Calculated properties

At the LAK on r2SCAN+rVV10 geometries level, Zr-doped 2H-MoTe2 (P63/mmc) with 4.17% of Mo sites substituted (5.4×10²⁰ cm⁻³) (bulk layered host, neutral dopants in periodic supercell geometry, lattice held at undoped r2SCAN+rVV10 values, site sym. mm2, w/o SOC) (remark: not checked against measurements; another form is close in energy, and other methods may prefer it) shows a total magnetic moment per dopant of 2 μB, a site-projected magnetic moment of Zr of 0.10 μB and a spin moment on the atoms adjacent to Zr of -0.11 μB.
At the LAK on r2SCAN geometries level, cubic SiC (3C, F-43m) doped with 7.6×10²⁰ cm⁻³ Cd (1.56% of the Si sites) (without spin-orbit coupling, periodic arrangement of neutral dopant atoms, undoped bulk r2SCAN cell dimensions) (remark: not checked against measurements) shows a total magnetic moment per dopant of 2 μB, a site-projected magnetic moment of Cd of 0.20 μB and a spin moment on the atoms adjacent to Cd of 0.69 μB.
At the TASK on r2SCAN geometries level, Ge-doped InAlP2 (P-4m2, 6.25% of In sites substituted, 6.8×10²⁰ cm⁻³) (non-SOC calculation, ordered alloy host at its undoped r2SCAN lattice constants, periodic neutral impurity array) (remark: not checked against measurements) shows a total magnetic moment per dopant of 0.98 μB, a site-projected magnetic moment of Ge of 0.20 μB and a spin moment on the atoms adjacent to Ge of 0.29 μB.
At the r2SCAN level, β-Ga2O3:Mn (C2/m) with [Mn] = 1.6×10²¹ cm⁻³ (4.17% of the Ga sites) (uncharged dopants in a regular array, each next to 6 oxygen atoms, r2SCAN lattice as before doping, mirror-only site symmetry, SOC ignored) (remark: not checked against measurements; another form is close in energy, and other methods may prefer it) shows a total magnetic moment per dopant of 4 μB, a site-projected magnetic moment of Mn of 3.70 μB and a spin moment on the atoms adjacent to Mn of 0.11 μB.
At the TASK on r2SCAN geometries level, InGaZnO4 (R3m) containing 1.4×10²¹ cm⁻³ of Se_Ga defects (11.1% of Ga sites) (Ga/Zn layer-ordered crystal, periodic neutral dopants on Cs sites, pristine r2SCAN cell, no SOC) (remark: not checked against measurements; another form is close in energy, and other methods may prefer it) shows a total magnetic moment per dopant of 1 μB, a site-projected magnetic moment of Se of 0.45 μB and a spin moment on the atoms adjacent to Se of 0.28 μB.
According to LAK on r2SCAN+rVV10 geometries, γ-InSe:N (R3m) with 6.25% of Se replaced by N (1.1 × 10^21 cm^-3) (bulk layered compound, periodically repeated neutral dopant, 3-fold In-coordinated site in the top half of its layer along z, undoped r2SCAN+rVV10 lattice parameters, site symmetry 3m, scalar-relativistic) (remark: not checked against measurements; another form is close in energy, and other methods may prefer it; its carriers are neither clearly free nor bound) has a total magnetic moment per dopant of 0.99 μB, a site-projected magnetic moment of N of 0.46 μB and a spin moment on the atoms adjacent to N of -0.05 μB.
At the TASK on r2SCAN geometries level, rhombohedral (R3m) InGaZnO4 in which 6.25% of the In is replaced by Pb ([Pb] = 7.7×10²⁰ cm⁻³) (ordered uncharged dopants in a crystal with separate gallium and zinc layers, r2SCAN-optimized lattice of the undoped material, spin-orbit effects ignored) (remark: not checked against measurements) shows a total magnetic moment per dopant of 1 μB, a site-projected magnetic moment of Pb of 0.33 μB and a spin moment on the atoms adjacent to Pb of 0.64 μB.
At the HSE06 on r2SCAN geometries level, O-doped BAs (F-43m, 3.12% of As sites substituted, 1.1×10²¹ cm⁻³) (host at its undoped r2SCAN lattice constants, regularly spaced neutral dopants with local mm2 symmetry, without spin-orbit effects) (remark: not checked against measurements; another form is close in energy, and other methods may prefer it) shows a total magnetic moment per dopant of 1 μB, a site-projected magnetic moment of O of 0.03 μB and a spin moment on the atoms adjacent to O of 0.35 μB.